At the r2SCAN level, Sc on Si's site next to interstitial O in 4H-SiC in P63mc (4H polytype, charge -1, on the Si site with 4 C at 1.88 to 1.89 Å and the C site with 4 Si at 1.89 Å) (remark: such values missed their lab check) shows an initial-state C 1s binding-energy shift from the perfect crystal (one atom 1.5 Å from the defect's centre) of -0.33 eV, an initial-state C 1s binding-energy shift from the perfect crystal (mean over 2 atoms 2.3 Å from the defect's centre) of -1.46 eV, an initial-state Si 2p binding-energy shift from the perfect crystal (one atom 2.5 Å from the defect's centre) of -0.12 eV, an initial-state Si 2p binding-energy shift from the perfect crystal (mean over 2 atoms 2.8 Å from the defect's centre) of -0.80 eV, an initial-state Si 2p binding-energy shift from the perfect crystal (mean over 2 atoms 2.9 Å from the defect's centre) of -0.47 eV and an initial-state C 1s binding-energy shift from the perfect crystal (one atom 2.9 Å from the defect's centre) of -1.57 eV.